Computed values

At the DFT (PBEsol) level, the point defect Si_Sb in CdSb2 (space group I4_122) (substitution level 1/16) shows a near-Fermi-level density of states (DOS, window half-width ≈ 0.4 eV) of 0.398 states/eV per atom. According to DFT (PBEsol), the (110) surface of HfZr2C3 (space group I4/mmm) (9.3 Å film) has a near-Fermi-level density of states (DOS, window half-width ≈ 0.2 eV) of 0.174 states/eV per atom. At the DFT (r2SCAN) level, W2Ru2CuNi3 (space group Fmmm) shows a theoretical density of 13.28 g cm⁻³, a mean nearest-neighbour distance of 2.564 Å, an a of 7.168 Å, a unit-cell edge length b of 7.334 Å, a length of lattice vector c of 7.703 Å and an average nearest-neighbor distance around Ni (CN = 12) of 2.618 Å. At the PET-OMAD-S (machine-learned potential) level, Ba6Au2Al (space group Fmmm) shows a B0 of 17 GPa. At the hybrid DFT (HSE06) level, a ZrTiSn(10-10) slab (space group P-62m) (d_slab = 19.3 Å) (remark: doubtful: it includes the strain energy of another functional's geometry) shows a surface energy γ of 2.1 J/m². At the DFT (PBEsol) level, HfTi6SiC4 (space group P-6m2) shows a near-Fermi-level density of states (DOS, window half-width ≈ 0.4 eV) of 0.453 states/eV per atom. According to PBEsol+DMFT, a RhPt(110) slab (space group P4/nmm) (d_slab = 7.7 Å) has a computed Eg of 0.0 eV. According to hybrid DFT (HSE06), a BaPd2SnSb(100) slab (space group P4/nmm) (d_slab = 4.7 Å) has a work function of 3.7 eV. According to hybrid DFT (HSE06), the neutral point defect V_Mo in MoNi7 (space group Fm-3m) (in the nickel-rich limit, using a cell of 32 atoms) (remark: doubtful: it includes the strain energy of another functional's geometry) has an E_form of -0.2 eV. According to DFT (r2SCAN), In3Al3P4Sb2 (space group P1) has an a of 4.158 Å, a unit-cell edge length b of 6.850 Å and a length of lattice vector c of 11.04 Å. According to mBEEF, a Rb4BeP2(11-20) slab (space group R-3m) (d_slab = 14.4 Å) (remark: doubtful: it includes the strain energy of another functional's geometry) has a surface energy γ of 0.3 J/m². At the DFT (r2SCAN) level, the point defect N_O (site 1 of 2) in KSrNb2O6 (space group Cmmm) (substitution level 1/18) shows a near-Fermi-level density of states (DOS, window half-width ≈ 0.4 eV) of 0.161 states/eV per atom.